DFT results

- NiNbY (Pmmn, #59): r²SCAN average volume per atom 19.4 Å³/atom
- C13H14N6O3 (P-1): r2SCAN+rVV10 average volume per atom 10.0 Å³/atom